Calculated properties

## InAlP2 (space group No. 115), point defect Au_Al
DD-RSH-CAM results
remark: this charge state isn't settled
d_min(Au–P), q = -2: 2.46 Å
gold displacement from the lattice site in the -2 charge state: 0.02 Å